DFT results

We ran DFT-PBEsol on the (11-20) surface of CaZnSi in P63/mmc (10.4 Å film) and found that its ionisation energy is 3.90 eV.